Calculated properties

compound & symmetry & case & functional & mean electron mass [electron masses] & lab value \\
\hline
TiPdSn & F-43m & on the lattice of HfPdSn & PBEsol & 0.92 & - \\
hexagonal CdS & - & at 2 GPa & PBE & 0.13 & CdS (P63mc) at ambient pressure: electron mass 0.2 m_e (at Γ) \\